Calculated properties

crystal & space group & case & theory & remark & result \\
\hline
elementary step SiH$_3$OC(CH$_3$)(CHC(CH$_3$)(O))* → SiH$_2$OC(CH$_3$)(CHC(CH$_3$)(O))* + H* over the Rh(111) slab & - & - & harmonic transition-state theory on RPBE//rev-vdW-DF2 & the path may rise further; the barrier may be far too high, as the path may not begin at the reactant's lowest pose; it probably has a faster way to split; only an estimate, as no saddle converged; a reactant or product has no intact minimum; further bonds break past the saddle & log10 of the probability of reaction per surface impingement from the gas at 300 °C -8.4 \\
gaseous B(CF3) & - & name: (trifluoromethyl)boron & binary-encounter-Bethe (BEB) theory on Hartree-Fock orbitals with an ωB97M-V threshold & not checked against measurements & Maxwell-averaged electron ionisation rate coefficient ⟨σv⟩ at T$_e$ = 2 eV 9.2e-17 m³/s; Maxwell-averaged electron ionisation rate coefficient ⟨σv⟩ at T$_e$ = 3 eV 7.4e-16 m³/s; Maxwell-averaged electron ionisation rate coefficient ⟨σv⟩ at T$_e$ = 5 eV 5e-15 m³/s; Maxwell-averaged electron ionisation rate coefficient ⟨σv⟩ at T$_e$ = 10 eV 2.9e-14 m³/s \\
one Au atom on suspended single-layer 1H-WS$_2$ containing one W vacancy & - & TS for passing through the sheet & r²SCAN+rVV10 & - & perpendicular distance from the mid-plane of the sheet 0.00 angstrom; q$_{Bader}$(Au) 0.31 e; atomic moment of gold by Hirshfeld analysis 0.13 μB; total spin moment of the cell 1 μB; d$_{min}$(Au–S) 2.34 angstrom; d$_{min}$(Au–W) 2.82 angstrom \\
product complex (PC) for the ligand exchange MoO$_2$Cl$_2$(g) + AlH(CH$_3$)$_2$(g) → MoH(O)$_2$Cl(g) + Al(CH$_3$)$_2$Cl(g) & - & multiplicity = 1 & ωB97X-D3(BJ) & - & Mo–Cl separation for the bond that undergoes scission in the reaction 2.45 angstrom; Mayer bond index of the Mo-Cl bond that the reaction cleaves 0.72; Al–H separation for the bond that undergoes scission in the reaction 3.94 angstrom; Mayer bond index of the Al-H bond that the reaction cleaves 0.00; Mo–H separation for the bond created by the reaction 1.68 angstrom; molybdenum-hydrogen bond order from Mayer analysis for the bond that the reaction forms 0.93 \\
a free-standing (001) film of 6 cation layers cut from non-polar orthorhombic (Pbcn) HfO2 & - & indexed on a 4.9 × 5.7 × 5.2 Å cell, with 1 H2O taken up on each face per 28 Å² cell & LDA on r²SCAN+rVV10 geometries & the same calculation in r2SCAN+rVV10 missed its lab check & surface energy (mean of both faces, relative to the crystal and free H2O at 0 K) 0.7 J/m2; integral adsorption energy per H$_2$O, starting from the uncovered film (negative for exothermic uptake) -2.125 eV \\
gaseous C2F & - & name: fluoroethynyl radical & ωB97M-V//ωB97X-D3(BJ) & - & C 2p character of the excess-electron orbital in the relaxed anion 88 %; F 2p character of the excess-electron orbital in the relaxed anion 8 %; r$_{rms}$ (added-electron orbital, anion at its optimized geometry) 1.3 angstrom \\
zinc-blende GaAs & F-43m & interstitial H, in its lowest form at each charge & DD-r²SCAN & - & P$_{min}$ (q = +1, E$_F$ at VBM), lowest principal value of the elastic dipole tensor P$_{ij}$ (P > 0 for expansion) 4.7 eV; elastic dipole tensor, middle principal component, q = +1, E$_F$ at VBM, positive if the defect expands the lattice 4.7 eV; highest principal component of the elastic dipole tensor, P$_{max}$ (charge state +1, Fermi level at the valence band maximum, positive for expansion of the host) 8.6 eV \\
the reaction dmbd* → CH3C(CH)C(CH2)CH3* + H* on Ru(0001) & - & dmbd: 2,3-dimethylbutadiene & rev-vdW-DF2 & this method missed its lab check & E$_{TS}$ − E$_{IS}$, with the adsorbed reactant as initial state 0.22 eV; transition-state energy relative to the gas-phase reactant -2.32 eV \\
wurtzite AlN doped with 33.3% Gd on the cation sites & - & (0001) film, biaxial strain ε = +3%, one quasi-random cation arrangement in an Al$_{32}$Gd$_{16}$N$_{48}$ cell & LDA & not checked against measurements & c-axis longitudinal speed of sound under open-circuit conditions 6.75 km s⁻¹ \\
cubic PbS (lead monosulfide) & Fm-3m & glide on (110) with slip vector 1/2[1-10] & PBEsol on r²SCAN geometries & not checked against measurements; the crystal is soft or unstable, so it depends on the cell's height & unstable stacking-fault energy, relaxed only along the normal 430 mJ/m² \\
W at the (221)[1-10] Σ9 STGB of fcc Cu & - & taking the place of copper atoms, 1.3 solute atoms per square nanometre & r²SCAN + Landauer transport & this method missed its lab check on pure metals' clean boundaries; may not be converged & solute-induced increase in specific grain boundary resistance 0.368 fΩ m²; specific resistance 0.618 fΩ m²; 1 − T̄ (T̄ = mean electron transmission probability) 41.3 %; Landauer conductance per unit area 0.6686 ×10¹⁵ S/m² \\
dissociative electron capture by gaseous MoOS to give MoS + O⁻ & - & - & r²SCAN-D4//ωB97X-D3(BJ) & not checked against measurements & 0 K thermochemical threshold energy 4.94 eV \\
cubic Mo (molybdenum) & Im-3m & [210] tensile deformation with full transverse and shear relaxation & r2SCAN & not checked against measurements & critical engineering strain ε$_c$ at peak tensile stress 13.4 % \\
Si (elemental silicon) & - & Br on a lattice site (Br$_\text{Si}$), defects of charge +1 at 1 × 10²⁰ cm⁻³, no scattering by free electrons or holes & r²SCAN + T-matrix and Boltzmann transport & this method missed its lab check on dopants that give free carriers; rough, as its electronic state depends on the k-points & 300 K lattice thermal conductivity with phonon MFPs boundary-limited to 20 nm 12.9 W/mK; 300 K lattice thermal conductivity with phonon MFPs boundary-limited to 100 nm 23.1 W/mK; 300 K lattice thermal conductivity with phonon MFPs boundary-limited to 1000 nm 32.8 W/mK \\
amorphous SiO$_2$ with 4.1 OH nm⁻² after the reaction O-H* + MoOCl$_4$ → O-MoOCl$_3$* + HCl & - & reaction MoOCl3* + H2 → MoHOCl2* + HCl, 1.45 nm² surface unit cell, gas-phase pressure of 10 Pa & transition-state theory on HSE06-D3(BJ)//r²SCAN+rVV10 & not checked against measurements; one patch of a glass that a learned potential made; the slab has a lower form & activation energy of the reaction from the adsorbed state, from the local Arrhenius slope at 250 °C 1.27 eV; common logarithm of the forward reaction rate coefficient (per second, from the adsorbed state) at 250 °C -3.2; base-10 logarithm of the reverse rate coefficient in s⁻¹ at 250 °C 4.3; Arrhenius activation energy for product desorption into the gas phase at 250 °C 0.33 eV; log10 of the first-order rate constant for desorption of the gaseous product in s⁻¹ at 250 °C 11.5; base-10 logarithm of the reactive sticking coefficient, 250 °C -15.0 \\
glassy InGaZnO$_4$ & - & O atom (bonded to 1 In, 2 Ga and 1 Zn; 2.91 Å from the defect) at an O vacancy (charge +2; the missing O was bonded to 2 In and 1 Ga; nearest metals Ga at 2.4 Å, In at 2.5 Å, In at 2.5 Å, Ga at 3.0 Å and Zn at 3.1 Å) & LAK on r²SCAN geometries & such values missed their lab check; a learned potential made the glass & ¹⁷O QCC (C_Q) 2.45 MHz \\
Si–Ge bond-breaking reaction in the etching of SiGe by aqueous HF$_2$⁻ with NH$_4$⁺, modeled by the Si(GeH$_3$)(OH)$_2$-GeH$_3$ cluster & - & 3 extra explicit H2O, [preassociated etchant] = 1 M, associative mechanism & ωB97M-V/SMD//B3LYP-D4 & this method missed its lab check & relative Gibbs energy of the post-reaction complex (25 °C, separated reactants as zero) -88.1 kJ mol⁻¹ \\
wurtzite GaN & P63mc & Fe on Ga's site next to interstitial H, charge 0, Cs symmetry, local vibrational mode: the 3rd highest of 4, a bend or wag of H across its bond to N & r2SCAN & - & mode frequency (harmonic) 866 cm⁻¹; harmonic wavenumber after ¹⁴N → ¹⁵N isotope substitution at an N site 1.03 Å from the defect H atom 862 cm⁻¹ \\
amorphous GaZnO_x (Ga/Zn = 1/5) & - & Zn atom (neighbours O at 1.93, 1.97, 2.03 and 2.08 Å; nearest metal Zn at 2.86 Å; 4.25 Å from the defect) at an O vacancy (charge +1; the missing O was bonded to 2 Ga and 1 Zn; nearest metals Ga at 1.6 Å, Ga at 1.9 Å, Zn at 2.2 Å, Zn at 3.0 Å and Zn at 3.4 Å) & r2SCAN & not checked against measurements; a learned potential made the glass; the structure isn't a minimum in HSE06; the isotropic part lacks core polarization; this form is never the stable one in HSE06 & A$_{iso}$(⁶⁷Zn) 6.7 MHz; ⁶⁷Zn HFC tensor principal value of least magnitude 6.1 MHz; ⁶⁷Zn hyperfine principal value (intermediate in magnitude) 6.2 MHz; principal ⁶⁷Zn HFCC (largest in magnitude) 7.8 MHz \\
corundum-type gallium sesquioxide & - & Y-on-Ga substitution (Y$_\text{Ga}$), N$_{defect}$ = 1E+20 cm-3, zero defect charge & PBEsol (partly with r²SCAN force constants) + T-matrix and Boltzmann transport & the same calculation in r2SCAN missed its lab check & mean defect scattering rate of 1.5 THz phonons 1.1 ns⁻¹; mean defect scattering rate of 2 THz phonons 4.6 ns⁻¹; mean defect scattering rate of 3 THz phonons 78 ns⁻¹; mean defect scattering rate of 4 THz phonons 69 ns⁻¹; mean defect scattering rate of 6 THz phonons 35 ns⁻¹; mean defect scattering rate of 8 THz phonons 91 ns⁻¹ \\
AlN (aluminium nitride) & - & C-on-N substitution (C$_\text{N}$), μ$_{tot}$(q = +1) = 2 μB, μ$_{tot}$(q = 0) = 1 μB & HISS & this method missed its lab check & trap level E$_t$ − E$_v$ (+/0) 1.14 eV; donor ionization energy (+/0) 5.48 eV \\
4H-carborundum & - & N-vacancy pair (N$_\text{C}$–Va$_\text{Si}$), 4H polytype, charge state -3, point group Cs & HSE06 at r²SCAN's lattice & - & interatomic distance d_N–Si from the defect N, averaged over 3 adjacent Si atoms 1.762 angstrom \\
TiN & Fm-3m & randomly placed Si atoms on Ti sites, 2.9 per 100 lattice sites, or 6% of the Ti sites, atoms at rest, averaged over directions & PBEsol + Kubo-Greenwood & not checked against measurements & ρ$_{res}$ 28.5 μΩ·cm; residual electrical resistivity normalized by defect concentration 9.9 μΩ cm per % of sites \\
freestanding (-111)-oriented monoclinic HfO$_2$ (P21/c) thin film with a thickness of 6 cation layers & - & bare slab, 2 Sc_Hf + 1 V_O per 44 Å² cell, Sc in the 2nd cation layer & one-shot HSE06 on r²SCAN+rVV10 orbitals and geometries & the same calculation in r2SCAN+rVV10 missed its lab check & segregation energy from the film's middle (negative if favorable) -0.07 eV per Sc \\